Computed values

Task: estimate the r2SCAN+rVV10 result for Cs2PbHgCl6 [Fm-3m, no. 225].
Answer: calculated density 4.56 g/cm³, formation energy with respect to competing phases 13 meV per atom and crystal binding energy relative to isolated atoms 2.98 eV per atom

Task: estimate the r2SCAN result for K6Cu6AlF21 [R-3, no. 148].
Answer: ΔH_f -2.55 eV per atom

Q: What does the learned potential PET-OMATPES, at its own relaxed structure and not DFT's give for GdReO4I2 [C222_1, no. 20]?
A: The volume after relaxation with a machine-learning potential only is 24.32 Å³/atom, the formation energy (MLIP relaxation, no DFT) is -1.913 eV per atom and the energy above hull after MLIP-only relaxation is 18 meV per atom.

Task: estimate the r2SCAN result for Be3AlC2 [P6_3/mmc, no. 194].
Answer: cell volume per atom 8.3 Å³/atom